ordered In0.5Ga0.5S, 2D sheet, isotropic in-plane strain of +0.5% / RPBE / electron effective mass 0.23 m_e
tetragonal Y2GeMoS8 in I-4m2, tetragonal / DFT-PBE / electron effective mass 0.53 m_e
trigonal CaMg2Bi2 in P-3m1, trigonal / LDA (VWN) / electron effective mass 0.04 m_e
monoclinic TaNb2AsO10 in Pm, monoclinic / DFT-r2SCAN / electron effective mass 0.75 m_e